DFT results

the potassium oxide KO8 in F222, No. 22 was studied in DFT-r2SCAN, where its DOS within ~0.2 eV of E_F equals 0.379 states/eV per atom.